Within HSE06 ΔSCF on r2SCAN+rVV10 geometries, an N atom (bonded to 3 C, and to Hf of the surface) of intact adsorbed NMe3 on fluorinated (-111) face of monoclinic-phase HfO2 carrying 18.3 fluorine atoms per square nanometer (coverage 0.76 per nm²) (remark: not checked against measurements; the surface is metastable, as it has a lower form; a bond of the surface opens) is found to have a core-level N 1s binding-energy shift (relative to N bonded to 3 C in gaseous NMe3) of 2.01 eV.
The P-H pair (P_Si–H_i) in quartz (SiO2) [P3_221, trigonal] (net spin 1 μB at charge -1 and 0 μB at charge -2, in a metastable form at charge -1) was studied in HSE06 (remark: one charge is never the lowest (negative U); the pair isn't bound at some charges; such values missed their lab check), where its emission width at 0 K (electron capture at charge -1) equals 0.65 eV and its emission width at 0 K (hole capture at charge -2) equals 0.60 eV.
Within ωB97M-V//ωB97X-D3(BJ), the gas-phase protolysis Rh(EtCp)(chd) + PH3 → Rh(PH2)(chd) + EtCpH (EtCpH: 1-ethylcyclopentadiene, chd: 1,3-cyclohexadiene) (remark: this method missed its lab check on activation energies; the saddle lies below the separated products) is found to have an activation enthalpy at 298 K (from separated reactants, singlet path) of 127.0 kJ/mol.
Within DD-r2SCAN, the Mg-P pair (MgIn–PIn) in InP (in its lowest form at each charge) is found to have a relaxation volume (charge -1, Fermi level at the valence band top) of -14.4 Å³, a relaxation volume (charge -1, Fermi level at the conduction band bottom) of -28.5 Å³, a slope of the formation energy with tensile biaxial strain in the (001) plane (charge -1, Fermi level at the valence band top, minimum over orientations) of 54 meV/%, a slope of the formation energy with tensile biaxial strain in the (001) plane (charge -1, Fermi level at the valence band top, maximum over orientations) of 60 meV/%, a slope of the formation energy with tensile strain under uniaxial stress along [110] (charge -1, Fermi level at the valence band top, minimum over orientations) of -4 meV/% and a slope of the formation energy with tensile strain under uniaxial stress along [110] (charge -1, Fermi level at the valence band top, maximum over orientations) of 64 meV/%.
Adsorbed atomic O on the (110) surface of NiAl [Pm-3m] (unreconstructed, with the step along [1-11], on the vicinal (5 4 -1) surface with terraces 10.5 Å wide, one O per 9.9 Å of step) was studied in PBEsol (remark: the same calculation in r2SCAN+rVV10 missed its lab check), where its binding energy to the step (from its best terrace site to its best step site, positive if it gathers at steps) equals 0.29 eV, its change in the step energy per length (on moving the O from the terrace to the step) equals -30 meV/Å, its log10 of the ratio of its best step site's occupancy to its best terrace site's (dilute Boltzmann estimate at 25 °C) equals 5.0, its log10 of the ratio of its best step site's occupancy to its best terrace site's (dilute Boltzmann estimate at 200 °C) equals 3.1 and its log10 of the ratio of its best step site's occupancy to its best terrace site's (dilute Boltzmann estimate at 400 °C) equals 2.2.
Within r2SCAN, an In atom (with a share of the trapped electrons; neighbours O at 2.16, 2.18, 2.23, 2.24 and 2.25 Å; nearest metal Zn at 2.92 Å; 1.94 Å from the defect) at an O vacancy with one H 3.4 Å away (charge -1; as H on metal; the missing O was bonded to 3 In and 1 Zn; the metals nearest to the vacant site are Zn at 1.6 Å, In at 1.9 Å, In at 1.9 Å, In at 2.8 Å and In at 3.4 Å) in amorphous In-Zn oxide (In:Zn = 1:1) (remark: a learned potential made the glass; it may ionize in a larger cell; metals trap two of the electrons, and in HSE06 such forms are almost never as stable as charge +1) is found to have a gain of s electrons in the atom's sphere (relative to the same atom without the defect) of 0.06.
layered hexagonal AlN doped with 33.3 cat% Y, held flat (clamped to the wurtzite phase's (0001) plane at -2% biaxial strain, one quasi-random Al32Y16N48 cell) was studied in LDA (remark: not checked against measurements), where its energy relative to the wurtzite film equals 424.1 meV per formula unit.
Within r2SCAN+rVV10, a short-circuited metal-insulator-metal stack (metal: Pt(111), insulator: wurtzite AlN(0001)) (8 cation planes thick, fcc Pt strained to fit the film, abrupt single-domain model, with 2/3 N added for each outermost cation at its top interface) (remark: not checked against measurements; an electrode reconstructed; such voltages were far off in lab checks, mostly with the wrong sign) is found to have a built-in voltage (top electron barrier minus bottom, at zero displacement field) of 0.01 V.
The etch step (*N)2(*NH)Si(OH) + HCOOH(g) → (*N)(*NH)Si(OCHO)(OH) + *NH (HCOOH breaking the Si-N back bond (to *N)) on (0001)-oriented β-Si3N4 covered by NH2 and NH species at respective areal densities of 6.0 and 6.0 per nm² (1.50 nm² cell) was studied in rev-vdW-DF2//r2SCAN+rVV10 (remark: r2SCAN+rVV10 missed its lab check on barriers; a higher saddle may lie on the way), where its transition-state energy (relative to the separated reactants) equals 1.20 eV.
Within PBEsol, W substituting for Cu at the Σ5 (310)[001] symmetric tilt grain boundary in fcc Cu (one W atom per 0.20 nm² of boundary, pulled along its normal at 0 K with the lateral lattice held, 40-site bicrystal 3.6 Å across at its narrowest with boundaries 12 Å apart) (remark: not checked against measurements; usually a few % past an instability) is found to have an ideal tensile strength (the highest normal stress) of 23.5 GPa.
Within HSE06 ΔSCF on r2SCAN+rVV10 geometries, a Cl atom (bonded to Ti, and to Al of the surface; one of 2 alike) of intact adsorbed TiCl4 on AlN(0001), with three F for every four top Al atoms (coverage 1.00 per nm²) (remark: its lab check passed, but had no case like this; the slab has an unscreened polarization field; the slab's own field lowers the top's lines by roughly 0.55 eV against the substrate's; a bond of the surface opens) is found to have a core-level Cl 2p3/2 binding energy (from the vacuum level of the adsorbate-free surface, calibrated to one measured line) of 205.57 eV.
The Y-Zr pair (YLa–ZrLa) in A-type La2O3 (charge 0, spin 1/2, about Cs symmetry, nucleus: La with 7 O at 2.39 to 2.79 Å, 3.5 Å from the atom with the most spin, mean of 2 alike) was studied in HSE06 (remark: this charge is never the stable one; the isotropic part lacks core polarization), where its isotropic ¹³⁹La hyperfine coupling a equals -3.77 MHz and its axial ¹³⁹La hyperfine coupling b (A∥ = a + 2b) equals 3.71 MHz.
Within HSE06 on r2SCAN+rVV10 geometries, tetragonal (P42/nmc) HfO2 with Gd on 6.25% of the cation sites and compensating vacancies on 1.56% of the O sites (clamped to the polar phase's (111) plane at +3% biaxial strain, in its own lowest orientation, one quasi-random Hf30Gd2O63 cell) (remark: the same calculation in r2SCAN+rVV10 missed its lab check; the tetragonal cell is distorted, and is tetragonal only on average) is found to have an energy relative to the polar Pca21 film of -4.9 meV per formula unit.
the gas-phase reaction AlMeCl2(OMe2) → AlMeCl2 + Me2O was studied in a collision-limit estimate on PBE0-D3(BJ) (remark: not checked against measurements), where its log10 of an upper bound on the high-pressure rate constant in s⁻¹ (200 °C) equals 6.3, its log10 of an upper bound on the high-pressure rate constant in s⁻¹ (300 °C) equals 8.4 and its log10 of an upper bound on the high-pressure rate constant in s⁻¹ (400 °C) equals 9.8.
Within r2SCAN+rVV10 on rev-vdW-DF2 geometries, an ordered monolayer of the thiol C18H38S (R-SH → RS* + H*, R = octadecyl, H* on a surface anion) on bare MgO(100) surface (3.79 molecules per nm², 1 per cell) (remark: this kind of calculation missed its lab check; such changes were mostly too negative; protons moved, so the layer isn't quite the equation's product) is found to have a change in work function on coating (the step in the vacuum level, with no band bending) of -1.02 eV.
Within RPBE ΔSCF on r2SCAN+rVV10 geometries, a C atom (in C8H20N2Si; bonded to 3 C and N; C-C 1.52 to 1.53 Å, C-N 1.52 Å) of reacted SiH2(NHtBu)2 (split into C8H20N2Si (on O and Ru) and 2 × H (on Ru)) on Ru(0001), with a quarter layer of O in hcp hollows (2×2) (coverage 0.57 per nm²) (remark: not checked against measurements; other products may be lower) is found to have a core-level C 1s binding-energy shift (relative to C bonded to N and 3 C in gaseous SiH2(NHtBu)2, after adding the adsorbate-free surface's work function) of -0.39 eV.
The Cl-Y pair (ClO–YAl) in α-Al2O3 [R-3c, rhombohedral] (charge +1, atom: Al with 5 O at 1.78 to 2.01 Å and 1 Cl at 2.14 Å, 2.1 Å from the defect) was studied in PBEsol ΔSCF on r2SCAN geometries (remark: such values missed their lab check, which had only other elements), where its core-level Al 2p binding-energy shift (relative to the perfect crystal) equals 0.36 eV.
Within LAK on r2SCAN geometries, a Ga atom (bonded to 4 O; 3.96 Å from the defect) at an O vacancy holding one H (charge +1; as H on metal; the missing O was bonded to 3 Ga; nearest metals Ga at 1.8 Å, Ga at 2.3 Å, Ga at 3.1 Å, Zn at 3.1 Å and Ga at 3.5 Å) in a-Ga-Zn-O (cation ratio Ga:Zn = 5:1) (remark: such values missed their lab check; a learned potential made the glass; the sign means little, as η is near 1) is found to have a quadrupole coupling C_Q of ⁷¹Ga of 19.4 MHz.
gaseous TeCl(NMe2) (name: chloro(dimethylamido)tellurium) was studied in binary-encounter-Bethe (BEB) theory on G0W0 levels//ωB97X-D3(BJ) (remark: this method missed its lab check), where its peak total electron-impact ionization cross section equals 17.4 Å².
Within HSE06, the Se-Cl pair (Se_Si–Cl_i) in Si (charge 0, spin 1/2, about Cs symmetry, nucleus: Si with 3 Si at 2.33 to 2.36 Å and 1 Se at 2.46 Å, with the most spin, mean of 2 alike) (remark: probably depends on the cell's size; sensitive to the k-mesh; the isotropic part lacks core polarization) is found to have an isotropic ²⁹Si hyperfine coupling a of -6.96 MHz and an axial ²⁹Si hyperfine coupling b (A∥ = a + 2b) of -6.27 MHz.
Within HSE06 ΔSCF on r2SCAN geometries, a Ga atom (with a share of the trapped electrons; neighbours O at 1.90, 1.91 and 1.91 Å; nearest metal Ga at 2.54 Å; 1.88 Å from the defect) at an O vacancy (charge 0; the missing O was bonded to 3 Ga; nearest metals Ga at 1.5 Å, Ga at 1.9 Å, Ga at 2.1 Å, Zn at 3.2 Å and Zn at 3.6 Å) in a-Ga-Zn-O (cation ratio Ga:Zn = 1:1) (remark: not checked against measurements; a learned potential made the glass; includes a lasting rearrangement of the glass) is found to have a core-level Ga 2p binding-energy shift (relative to its element's mean in the defect-free film) of -0.54 eV.
the loss of one H atom from adsorbed CH3OH to the Mo(110) surface, leaving CH3O* and H*, at a chlorine precoverage of 5.3 atoms per nm² (1.12 nm² cell) was studied in harmonic transition-state theory on optB88-vdW//rev-vdW-DF2 (remark: the same calculation in rev-vdW-DF2 missed its lab check on clean surfaces' barriers; the layer rearranges into a higher form than its reference, and a lower one may exist), where its log10 of the forward rate constant in s⁻¹ (200 °C) equals 9.1, its log10 of the forward rate constant in s⁻¹ (300 °C) equals 9.8, its log10 of the forward rate constant in s⁻¹ (400 °C) equals 10.3 and its log10 of the backward rate constant in s⁻¹ (300 °C, per site at unit coverages) equals -0.3.
Within TASK on r2SCAN geometries, AlP (space group F-43m) doped with Si to 1.5×10²¹ cm⁻³ (6.25% substitution of Al) (periodic array of neutral dopants, at the undoped r2SCAN lattice, no spin-orbit coupling) (remark: the same calculation in HSE06 missed its lab check) is found to have an optical effective mass (undoped host with as many electrons in rigid bands) of 0.439 m_e and a unscreened plasma energy (undoped host with as many electrons in rigid bands) of 2.19 eV.
Within PBEsol on r2SCAN geometries, dissolved Cd in trigonal Nb2N [P-31m, trigonal] (rich limits set by the pure elements or spontaneous vacancies, ignoring other compounds) (remark: not checked against measurements) is found to have an equilibrium activation energy of diffusion as an interstitial, from its most stable site (Nb-rich) of 5.64 eV and an equilibrium activation energy of diffusion as an interstitial, from its most stable site (N-rich) of 7.25 eV.
An In atom (bonded to 5 O at 2.07 to 2.49 Å) in a-In-Zn-O (cation ratio In:Zn = 5:1) (defect-free, quenched sample 6) was studied in r2SCAN (remark: such values missed their lab check, which had only other elements; a learned potential made the glass), where its quadrupole coupling C_Q of ¹¹⁵In equals 204 MHz and its field-gradient asymmetry η equals 0.53.
The reaction In (adatom) + Ga (top layer) → In (top layer) + Ga (adatom) (incorporation of an adatom) on clean GaSb(110) (1.58 nm² cell) was studied in rev-vdW-DF2//r2SCAN+rVV10 (remark: not checked against measurements; includes a rearrangement of the surface), where its incorporation energy (negative if favourable) equals 0.28 eV.
A top Ga atom (originally bonded to 5 F) carrying 2 Br (the surface has 2 F fewer) on GaF3(01-12) at its fivefold site (2.01 nm² cell) was studied in r2SCAN+rVV10 (remark: a state may be metastable), where its Bader charge of the Ga atom equals 2.02 e, its total Bader charge of the ligands equals -0.87 e, its outward displacement of the Ga atom equals 0.25 Å, its length of the Ga atom's shortest bond to the surface equals 1.87 Å and its number of the Ga atom's remaining bonds to the surface equals 4.
Within r2SCAN-D4/SMD//B3LYP-D4, aqueous-phase scission of the hafnium–oxygen bond in Hf(OH)3-OHf(OH)3 (a molecular model for HfO2) by the OH⁻ ion (6 further explicit waters, etchant at 1 mol/L, hydrolysis) (remark: this method missed its lab check; includes the metal's uptake of water; the metal may hold too few waters; forms with a further bridge, which can be much lower, were left out) is found to have a Gibbs energy of the reactant complex relative to the separated reactants (25 °C) of -146.7 kJ/mol, a Gibbs energy of the transition state relative to the separated reactants (Hf-O breaks, 25 °C) of -100.3 kJ/mol and a Gibbs energy of the product complex relative to the separated reactants (25 °C) of -129.3 kJ/mol.
polar orthorhombic (Pca21) ZrO2 with Sn on 6.25% of the cation sites ((001) film at 0% biaxial strain, one quasi-random Zr30Sn2O64 cell, uniform polarization reversal through the tetragonal structure) was studied in r2SCAN+rVV10 (remark: this method missed its lab check; real films switch at far lower fields), where its intrinsic coercive field from the path's steepest slope (forward) equals 9.0 MV/cm and its intrinsic coercive field from the path's steepest slope (backward) equals 11.2 MV/cm.
the aqueous equilibrium [Ce(C2HO4)(H2O)8]³⁺ ⇌ [Ce(C2O4)(H2O)6]²⁺ + 2 H2O + H⁺ (ligand, in any protonation state: oxalate) was studied in ωB97M-V/SMD//B3LYP-D4 with no outer waters and a literature proton hydration energy (remark: this method missed its lab check; the method's mean absolute error on like measurements is 4.1 log units), where its pKa at 25 °C equals -13.4 and its standard Gibbs energy of reaction at 25 °C equals -76.6 kJ/mol.
C/Au(111) (single adatom) was studied in r2SCAN+rVV10, where its distance to the nearest Au atom (at the easiest hop's saddle) equals 1.94 Å, its height above the clean surface's outermost atom (at the easiest hop's saddle) equals 0.86 Å, its Bader charge (at the easiest hop's saddle) equals -0.33 e and its magnitude of its Hirshfeld spin moment (at the easiest hop's saddle) equals 0.00 μB.
the AlH(CH3)* fragmentation step giving AlH* + CH3* on a RuAl(110) slab with an Al/Ru mixed termination was studied in harmonic transition-state theory on rev-vdW-DF2 (remark: this method missed its lab check on barriers), where its log10 of the forward rate constant in s⁻¹ (200 °C) equals -3.5, its log10 of the forward rate constant in s⁻¹ (300 °C) equals -0.8, its log10 of the forward rate constant in s⁻¹ (400 °C) equals 1.0 and its log10 of the backward rate constant in s⁻¹ (300 °C, per site at unit coverages) equals 5.5.